[r2SCAN+rVV10] TlPa2Cl8 (P-1, triclinic): calculated band-gap energy = 0.00 eV
[HSE06 hybrid DFT] C2H24Co2N22O8 (P-1, triclinic): calculated band-gap energy = 3.54 eV
[HSE06 hybrid DFT] SrNpN3 (C2/m, monoclinic): calculated band-gap energy = 1.19 eV
[HSE06 hybrid DFT] δ-cesium lead iodide: calculated band-gap energy = 3.20 eV